{"formula": "cubic SrMoO3", "sg": "Pm-3m", "case": "wavelength: 1064, diameter: 100, height: 30", "xc": "FDTD", "absorption efficiency Q_abs at 1064 nm": 4.28, "wavelength at which the disc resonates [nm]": 1036, "absorption efficiency of the disk at resonance": 4.63}